Simulation summary

At the SevenNet-0 (machine-learned potential) level, TiNb4 [I4/m] shows a volume per atom of 18.0 Å³ per atom.